Computed values

[DD-r2SCANH with spin-orbit coupling] CuZn2GaTe4 [I-42m]: excess of the least direct gap over the band gap by DD-r2SCANH = 0.02 eV
[DD-r2SCANH with spin-orbit coupling] BaSi7P10 [P1]: excess of the least direct gap over the band gap by DD-r2SCANH = 0.10 eV
[DD-r2SCANH with spin-orbit coupling] CsPt2Se3 [R-3m]: excess of the least direct gap over the band gap by DD-r2SCANH = 0.00 eV
[DD-r2SCANH with spin-orbit coupling] AlGeSe [R-3m]: excess of the least direct gap over the band gap by DD-r2SCANH = 0.02 eV
[DD-r2SCANH with spin-orbit coupling] MgZnTi2O6 [R3]: excess of the least direct gap over the band gap by DD-r2SCANH = 0.06 eV
[DD-r2SCANH with spin-orbit coupling] lanthanum copper oxysulfide [P4/nmm]: excess of the least direct gap over the band gap by DD-r2SCANH = 0.00 eV
[DD-r2SCANH with spin-orbit coupling] Mg5CdS6 [C2/m]: excess of the least direct gap over the band gap by DD-r2SCANH = 0.02 eV
[DD-r2SCANH with spin-orbit coupling] Cu2InAlSeS3 [P1]: excess of the least direct gap over the band gap by DD-r2SCANH = 0.00 eV
[DD-r2SCANH with spin-orbit coupling] Cd4TeS3 [P-43m]: excess of the least direct gap over the band gap by DD-r2SCANH = 0.00 eV
[DD-r2SCANH with spin-orbit coupling] Zn2TeO5 [C2/c]: excess of the least direct gap over the band gap by DD-r2SCANH = 0.16 eV
[DD-r2SCANH with spin-orbit coupling] Pb2TeO5 [C2/c]: excess of the least direct gap over the band gap by DD-r2SCANH = 0.29 eV
[DD-r2SCANH with spin-orbit coupling] Li2SrGeS4 [I-42m]: excess of the least direct gap over the band gap by DD-r2SCANH = 0.00 eV
[DD-r2SCANH with spin-orbit coupling] Pb3SiO5 [P21]: excess of the least direct gap over the band gap by DD-r2SCANH = 0.11 eV
[DD-r2SCANH with spin-orbit coupling] Y3Au3Sb4 [I-43d]: excess of the least direct gap over the band gap by DD-r2SCANH = 0.11 eV
[DD-r2SCANH with spin-orbit coupling] BiCuP2Se6 [R-3]: excess of the least direct gap over the band gap by DD-r2SCANH = 0.21 eV
[DD-r2SCANH with spin-orbit coupling] ZrMoO5 [C2/c]: excess of the least direct gap over the band gap by DD-r2SCANH = 0.04 eV